Crystal  Space group  Case  Method  Result
TiNbMoAl5  P4/mmm  neutral Al-on-Mo antisite, 32-atom cell  HISS  density of states within about 0.4 eV of the Fermi level 0.308 states/eV per atom
ScBiS3  P2_1/m  -  HSE06  energy of formation -1.2 eV per atom
NiRu4  I4/mmm  -  mTASK  density of states within about 0.4 eV of the Fermi level 1.058 states/eV per atom
Sn3Ge4S3Te4  Cm  neutral vacant germanium site (site 1 of 4), 42-atom simulation cell, with respect to the elemental phases  PET-OMat-S (machine-learned potential)  defect formation energy 0.1 eV